According to r2SCAN+rVV10, Cs2Ca2SbAs (Pmma) has a net magnetic moment of 0.00 μB/atom.

According to r²SCAN, La4Mn3O12 (C2/m, no. 12) has a net magnetic moment of 0.00 μB/atom.

According to r²SCAN, ordered TlIn0.5Al0.5P2 (I-4, no. 82) has a net magnetic moment of 0.00 μB/atom.

According to r²SCAN, Zr19N20 (P-3m1) has a net magnetic moment of 0.00 μB/atom.

At the r2SCAN+rVV10 level, Ba2Zn3Ga5 (P-4m2, no. 115) shows a net magnetic moment of 0.00 μB/atom.

According to r2SCAN+rVV10, Pt4Te7 (P3m1) has a net magnetic moment of 0.00 μB/atom.

At the r²SCAN level, Nb2Re (I4/mmm, no. 139) shows a net magnetic moment of 0.00 μB/atom.

At the r²SCAN level, Ba3Nb2O7(O2) (Cm, no. 8) shows a net magnetic moment of 0.00 μB/atom.